Interstitial Na in 4H-SiC [P63mc] (4H polytype, charge +1, no free-carrier scattering, 1e20 defects/cm³, averaged over directions) was studied in HSE06 (partly with r2SCAN force constants) + T-matrix and Boltzmann transport (remark: the same calculation in r2SCAN missed its lab check on dopants that give free carriers; the defect's scattering is probably a little low; from a small supercell, whose images affect the defect strongly), where its phonon thermal conductivity at room temperature with mean free paths limited to 20 nm by boundary scattering equals 25.8 W/mK, its phonon thermal conductivity at room temperature with mean free paths limited to 100 nm by boundary scattering equals 61.9 W/mK and its phonon thermal conductivity at room temperature with mean free paths limited to 1000 nm by boundary scattering equals 148 W/mK.